{"compound": "Nb3IrPt2", "space_group": "P4/mmm", "system": "(101) surface, 8.2 Å film", "method": "PET-OMat-S (machine-learned potential)", "surface energy per unit area [J m-2]": 2.4}
{"compound": "Cs2PtH4", "space_group": "P42/mnm", "system": "(100) surface, 6.1 Å film", "method": "PBEsol", "surface energy per unit area [J m-2]": 0.2}